Computed values

## Ru2Ir9Co (space group P4/mmm, #123), at p = 4.5 GPa
SCAN+rVV10 results
net moment: 0.17 μB per atom

## CaCoF5 (space group C2/m, #12), -2% (001) biaxial strain
GGA-PBEsol results
net moment: 0.00 μB per atom

## Ca3NbFe2S9 (space group P-3m1, #164), fixed Sr3NbFe2S9 cell
HSE06 results
net moment: 0.70 μB per atom

## HfFe2Pd9 (space group P4/mmm, #123)
mTASK results
net moment: 0.77 μB per atom

## FeBiO4 (space group I41/a), at 6 GPa
GGA-PBEsol results
net moment: 0.50 μB per atom

## LiFeBr2I2 (space group C2, #5), +1.5% (001) biaxial strain
WC results
net moment: 0.00 μB per atom

## Ir4Mn (space group C2/m, #12)
vdW-DF-C09 results
net moment: 0.00 μB per atom

## CoPtO4 (space group I41md, #109), ferromagnetic (001) sheets with alternating magnetization
r²SCAN results
remark: doubtful
net moment: 0.00 μB per atom

## Co2CrGaO6 (space group R3, #146), +1.6% (0001) biaxial strain
WC results
net moment: 0.30 μB per atom

## VAsSiO (space group Pmma, #51), fixed CrAsSiO cell
GGA-PBEsol results
net moment: 0.32 μB per atom

## W2CoPt2Ni (space group P4mm, #99)
LDA results
net moment: 0.34 μB per atom

## CsNiF3 (space group Pm-3m, #221)
GGA-PBEsol results
remark: not the ground state
net moment: 0.40 μB per atom
experiment: CsNiF3 (phase not stated): saturation moment per atom 0.12 μB (4.2 K, not the form ordering near 2.7 K)

## MgNiO2 (space group P4/mmm, #123)
rev-vdW-DF2 results
net moment: 0.09 μB per atom

## TaCrNb2C4 (space group C2/m, #12)
r²SCAN results
net moment: 0.23 μB per atom

## UFe4C4 (space group I4/m, #87)
HSE06 results
net moment: 0.76 μB per atom

## FeIr2 (space group C2/m, #12), two-up, one-down spin sequence
LDA results
net moment: 0.08 μB per atom